Calculated properties

rhombohedral calcium zirconium oxide (R$\bar{3}$c); TM; electron effective mass: 0.68 m_e
rhombohedral potassium tin tribromide (R3c); vdW-DF-cx; electron effective mass: 0.79 m_e